Mg2AgSn (P21/m); DFT (r2SCAN); mean Bader charge (Mg): 1.51 e; mean Bader charge (Ag): -1.61 e; mean Bader charge (Sn): -1.42 e
CsMgInAs2 (C2/m); r2SCAN+rVV10; mean Bader charge (Cs): 0.76 e; mean Bader charge (Mg): 1.60 e; mean Bader charge (In): 0.69 e; mean Bader charge (As): -1.52 e
RuPt5 (C2/m); DFT (r2SCAN); mean Bader charge (Ru): 0.48 e; mean Bader charge (Pt): -0.10 e
Pt4Cu3Ge (I4/mmm); DFT (r2SCAN); mean Bader charge (Pt): -0.49 e; mean Bader charge (Cu): 0.40 e; mean Bader charge (Ge): 0.78 e
BiCuCr2O8 (I-4m2); r2SCAN+U; mean Bader charge (Bi): 2.21 e; mean Bader charge (Cu): 0.93 e; mean Bader charge (Cr): 2.19 e; mean Bader charge (O): -0.94 e
KLi3GeS4 (P-1); DFT (r2SCAN); mean Bader charge (K): 0.84 e; mean Bader charge (Li): 0.89 e; mean Bader charge (Ge): 1.45 e; mean Bader charge (S): -1.24 e
AgSnSb2Te4 (P2/m); r2SCAN+rVV10; mean Bader charge (Ag): 0.17 e; mean Bader charge (Sn): 0.59 e; mean Bader charge (Sb): 0.47 e; mean Bader charge (Te): -0.42 e
Cs3Tl3SrBr8 (R-3m); r2SCAN+rVV10; mean Bader charge (Cs): 0.84 e; mean Bader charge (Tl): 0.69 e; mean Bader charge (Sr): 1.58 e; mean Bader charge (Br): -0.77 e
NiRu5Al6 (Immm); DFT (r2SCAN); mean Bader charge (Ni): -0.98 e; mean Bader charge (Ru): -2.25 e; mean Bader charge (Al): 2.04 e
C9H10ClNO5S (P-1); r2SCAN+rVV10; mean Bader charge (C): 0.19 e; mean Bader charge (H): 0.16 e; mean Bader charge (O): -0.96 e; mean Bader charge (N): 0.38 e; mean Bader charge (S): 1.26 e; mean Bader charge (Cl): -0.20 e
CdBeS2 (Pmc21); DFT (r2SCAN); mean Bader charge (Cd): 0.93 e; mean Bader charge (Be): 1.68 e; mean Bader charge (S): -1.30 e
Ce2Si7 (Cmmm); DFT (r2SCAN); mean Bader charge (Ce): 1.35 e; mean Bader charge (Si): -0.39 e
SrLa2RhO6 (P21/c); DFT (r2SCAN); mean Bader charge (Sr): 1.55 e; mean Bader charge (La): 2.13 e; mean Bader charge (Rh): 1.62 e; mean Bader charge (O): -1.24 e
Sc2Pd4InSn (R-3m); DFT (r2SCAN); mean Bader charge (Sc): 1.63 e; mean Bader charge (Pd): -0.95 e; mean Bader charge (In): 0.31 e; mean Bader charge (Sn): 0.20 e
ScZr (Cmcm); DFT (r2SCAN); mean Bader charge (Sc): 1.12 e; mean Bader charge (Zr): -1.12 e
YFe4B (P6/mmm); DFT (r2SCAN); mean Bader charge (Y): 1.63 e; mean Bader charge (Fe): -0.19 e; mean Bader charge (B): -0.88 e
Sr6YSc(BO3)6 (R-3); DFT (r2SCAN); mean Bader charge (Sr): 1.66 e; mean Bader charge (Y): 2.30 e; mean Bader charge (Sc): 2.13 e; mean Bader charge (B): 2.39 e; mean Bader charge (O): -1.60 e
La3CoGe3 (C2/m); DFT (r2SCAN); mean Bader charge (La): 1.29 e; mean Bader charge (Co): -0.31 e; mean Bader charge (Ge): -1.18 e
Rb2KNpO5 (Immm); DFT (r2SCAN); mean Bader charge (Rb): 0.85 e; mean Bader charge (K): 0.88 e; mean Bader charge (Np): 2.89 e; mean Bader charge (O): -1.10 e
Zr6ON2 (Pnnm); DFT (r2SCAN); mean Bader charge (Zr): 0.93 e; mean Bader charge (O): -1.49 e; mean Bader charge (N): -1.94 e
Li2CoCrS4 (C2/m); DFT (r2SCAN); mean Bader charge (Li): 0.90 e; mean Bader charge (Co): 0.85 e; mean Bader charge (Cr): 1.40 e; mean Bader charge (S): -1.01 e
LaPTe (Pnma); r2SCAN+rVV10; mean Bader charge (La): 1.66 e; mean Bader charge (P): -0.63 e; mean Bader charge (Te): -1.03 e
CsPbCoCl5 (C2/c); r2SCAN+U+rVV10; mean Bader charge (Cs): 0.88 e; mean Bader charge (Pb): 1.35 e; mean Bader charge (Co): 1.24 e; mean Bader charge (Cl): -0.69 e
Ca3Rh2Bi4 (C2/m); r2SCAN+rVV10; mean Bader charge (Ca): 1.38 e; mean Bader charge (Rh): -0.77 e; mean Bader charge (Bi): -0.65 e